When monoclinic PrTb2ScFe8Si4C4 [#15] is calculated with r2SCAN meta-GGA, the ΔEf is -0.40 eV atom⁻¹.
When triclinic CrVF7 [#2] is calculated with r2SCAN+U+rVV10, the density is 3.52 g cm⁻³ and the formation energy ΔEcp relative to the most competing phases is 8 meV/atom.
We ran r2SCAN meta-GGA on monoclinic TiTaN3 [#12] and found that its ΔEf is -1.37 eV atom⁻¹.
We ran r2SCAN meta-GGA on tetragonal RaCN2 [#140] and found that its density is 6.25 g cm⁻³, its formation energy ΔEcp relative to the most competing phases is -456 meV/atom and its atomisation energy per atom is 5.52 eV atom⁻¹.